With DFT-r2SCAN, we obtain for a neutral Al antisite on the P site (site 1 of 2) in Al<sub>5</sub>P<sub>3</sub>As<sub>2</sub> (I-4m2) (50-atom supercell, referenced to the pure elements) a formation enthalpy of 4.59 eV.

Calculations on LuGaAl2O6 (R3) with DFT-PBEsol yield a cell volume per atom of 10.1 Å³ per atom.

With DFT-PBEsol, we obtain for Cd<sub>2</sub>HgSTe<sub>2</sub> (Imm2) a bulk modulus B of 47 GPa.

Calculations on Al<sub>3</sub>Ga<sub>3</sub>As<sub>4</sub>P<sub>2</sub> (Cm) with r2SCAN+D3(BJ) yield an electron effective mass m* of 0.19 m0.

Calculations on TiNbCN (I-4m2) with RPBE yield a density of states N(E) averaged over approximately E<sub>F</sub> ± 0.4 eV of 0.346 states/eV per atom.

Calculations on In substituting for Ge in PtGeSb<sub>2</sub>Te<sub>5</sub> (P3m1) (on 1 of 4 sublattice sites) with rev-vdW-DF2 yield a density of states N(E) averaged over approximately E<sub>F</sub> ± 0.4 eV of 0.506 states/eV per atom.

Calculations on a sheet of 4H-SnS2 (P63mc) (4 layers) with PBE+D3(BJ) (remark: doubtful) yield an E<sub>vac</sub> − E<sub>VBM</sub> of 6.61 eV. Experimentally, SnS2 (P-3m1) has an ionisation energy of 6.54 eV.

Calculations on a neutral Pd antisite on the Si site (next to 2 Ni, 1 Pd, 3 Si and 4 Ti) in Ti<sub>2</sub>PdNiSi<sub>4</sub> (Pm) (periodic cell with 32 atoms) with DFT-PBEsol yield a density of states N(E) averaged over approximately E<sub>F</sub> ± 0.4 eV of 0.456 states/eV per atom.

With r2SCAN+D3(BJ), we obtain for a two-dimensional (2D) nanosheet of aluminum monoselenide (C2/m) (4 monolayers) a calculated VBM–CBM gap of 1.63 eV.

Calculations on CdSn5O6 (Pmm2) with DFT-r2SCAN yield a calculated VBM–CBM gap of 0.00 eV.

With PBE+D3(BJ), we obtain for Al<sub>2</sub>TeSe (P-6m2) a bulk modulus B of 28 GPa.

Calculations on TaNbP<sub>2</sub> (Cm) with DFT-r2SCAN yield an a-axis lattice constant of 15.18 Å, a lattice parameter b of 3.329 Å and a c-axis lattice parameter of 10.00 Å.